DFT results

- Nb2SiS6 in P-3m1: r²SCAN+rVV10 density 3.92 g/cm3, decomposition energy (negative if stable) 35 meV atom⁻¹, cohesive energy of the solid 5.12 eV per atom
- NaSc18S21 in P-62m: r²SCAN+rVV10 density 3.21 g/cm3, decomposition energy (negative if stable) 90 meV atom⁻¹, cohesive energy of the solid 5.65 eV per atom, electronic density of states at the Fermi level N(E_F) 0.30 per eV per atom